Calculated properties

At the DFT-HSE06 level, CsTlCoBr4 in No. 11 shows a max. abs. magnetic moment per Co atom (within atomic spheres) of 2.59 μB.
According to r2SCAN+U, olivine LiFeAsO4 in No. 62 has an electron effective mass mn* (density of states) of 0.48 m_e, a conduction-band effective DOS at 300 K of 8.2e+18 cm^-3, an energy separation to the next conduction band of the same spin of 1.13 eV, a mh* of 22 m_e, a hole DOS effective mass of 15 m_e and an effective valence band density of states (300 K) of 1.5e+21 cm^-3.
At the r2SCAN shifted to the HSE06 gap level, CsNa3P4O12·4H2O in No. 44 shows a refractive index extrapolated to infinite wavelength of 1.50, a high-frequency dielectric constant ε∞ of 2.24, an index of refraction at 589 nm of 1.51, a long-wavelength refractive-index anisotropy of 0.022, a Δn at 589 nm of 0.022 and an Abbe number (νd) of 80.
According to r2SCAN+U+rVV10, TlAgMnBr4 in P21/m has an electron effective mass mn* (density of states) of 0.56 m_e, a conduction-band effective DOS at 300 K of 1e+19 cm^-3, an energy separation to the next conduction band of the same spin of 0.19 eV, a mh* of 2.0 m_e, a hole DOS effective mass of 4.7 m_e and an effective valence band density of states (300 K) of 2.6e+20 cm^-3.
At the r2SCAN+rVV10 level, BaAcSbTe in No. 160 shows a ΔEf of -1.7 eV atom⁻¹.
According to DFT-r2SCAN, La4RhCu in No. 11 has an elastic stiffness constant C44 of 16.4 GPa, an elastic stiffness constant C55 of 17.8 GPa, an elastic stiffness constant C66 of 9.5 GPa, an elastic stiffness constant C15 of -7.8 GPa, an elastic stiffness constant C25 of 0.0 GPa and an elastic stiffness constant C35 of -1.1 GPa.
According to DFT-r2SCAN, Rh5Pt in No. 123 has a free-carrier plasma energy without interband screening of 8.75 eV, a smallest principal Drude plasma energy ħω_p of 8.29 eV, a lowest-energy plasmon of 8.79 eV, a LSPR quality factor −ε′/ε″ (λ = 633 nm) of 1.2, a solar absorptance at zero transmittance of 16 % and a fraction of daylight transmitted by a 10-nm-thick film of 11 %.
At the DFT-r2SCAN level, Sr5LaZn6 in Cmmm shows an imaginary part of the interband dielectric function at 3 eV of 5.9 and an imaginary part of the interband dielectric function at 5 eV of 4.4.